First-principles data

Ag2ScRuO5 (space group P2/c) by DFT-r2SCAN → mass density 5.70 g/cm³, E$_{hull}$ (compound itself excluded from the hull) 43 meV atom⁻¹, cohesive energy of the solid 4.88 eV atom⁻¹
Sb2SiS5 (space group P21/c) by r²SCAN+rVV10 → formation energy per atom -0.48 eV atom⁻¹
Ru$_{2}$P$_{2}$Se (space group Pmn2$_{1}$) by r²SCAN+rVV10 (remark: the magnetic order is undecided) → magnetic moment per atom 0.03 μB per atom
nickel aluminum oxide (space group I$\bar{4}$2d) by DFT-r2SCAN → volume 9.2 A^3/atom